Within HSE, an O vacancy near the interface of SiO2 on polar GaN surfaces (interface 2, GaN (000-1) (N face)/amorphous SiO2, d = 4.8 Å into the SiO2, site bonded to 2 Si atoms) (remark: one site in one model; a metastable level; this method missed its lab check) is found to have a thermodynamic charge-state transition energy (+1/0) from the valence band top of GaN of 0.94 eV, a thermodynamic transition level (+1/0), energy below the conduction band edge of GaN of 2.27 eV, an Et − Ev (+1/0), a-SiO2 of 1.97 eV and a CTL (+1/0) depth below the a-SiO2 CBM of 5.51 eV.